According to RPBE + transition-state theory with a kT/h prefactor, a Si_3≡Si• centre near the interface of SiO$_2$ on Si$_{0.75}$Ge$_{0.25}$(001) strained to Si (0.8 Å into the Si0.75Ge0.25 from interface 2, total charge 0, reaction: Si-F → bare Si + F in a nearby bond) (remark: one path at one site in one model; the bonds that change differ from those named; not checked against measurements) has a lg k$_f$ at 125 °C, k$_f$ in s⁻¹ of -15.3 and a lg k$_f$ at 400 °C, k$_f$ in s⁻¹ of -3.5.